Simulation summary

MoMg intermetallic (Pm-3m) was studied in MACE-MPA-0 (machine-learned potential) (remark: doubtful: the cell is unstable against strain in DFT), where its C11 equals 26.34 GPa, its C12 equals 117.0 GPa and its C44 equals 90.59 GPa.
Within PBEsol, CsCl-type silver monobromide is found to have a C11 of 94.31 GPa, a C12 of 37.48 GPa and a C44 of -14.18 GPa.
Within MACE-MPA-0 (machine-learned potential), Pd3Au3In2 (R-3m) is found to have a C11 of 172.3 GPa, a C12 of 109.6 GPa, a C13 of 72.59 GPa, a C33 of 123.5 GPa and a C44 of 11.21 GPa.
Within PET-OMAD-S (machine-learned potential), tin antimonide (Sn3Sb4) (P6_3/m) is found to have a C11 of 3.35 GPa, a C12 of 21.74 GPa, a C13 of 11.46 GPa, a C33 of 34.94 GPa and a C44 of 9.48 GPa.
Within PBE+D3(BJ), Ca4SbI5 (I4/mmm) (remark: doubtful: the cell is unstable against strain in DFT) is found to have a C11 of 65.21 GPa, a C12 of 7.40 GPa, a C13 of 2.63 GPa, a C33 of 25.32 GPa and a C44 of -5.10 GPa.
Within MACE-MPA-0 (machine-learned potential), CoAgAl2 intermetallic (P4mm) is found to have a C11 of 112.5 GPa, a C12 of 125.6 GPa, a C13 of 90.66 GPa, a C33 of 146.8 GPa and a C44 of 78.35 GPa.
Ag2CdPb intermetallic (Fm-3m) (constrained to the Li2CdPb lattice) was studied in PET-OMat-S (machine-learned potential), where its C11 equals 86.82 GPa, its C12 equals 91.68 GPa and its C44 equals 21.10 GPa.
Within PBEsol, gold (Fm-3m) (remark: doubtful) is found to have a C11 of 194.5 GPa, an isotropic Poisson ratio (VRH) of 0.434 and a longitudinal wave velocity of the polycrystalline aggregate of 3.294 km s⁻¹. When Au (Fm-3m) is measured, the C11 is 192.3 GPa (single crystal, 300 K, adiabatic), the Poisson's ratio is 0.42 (fcc, as drawn) and the longitudinal speed of sound is 3104 m/s.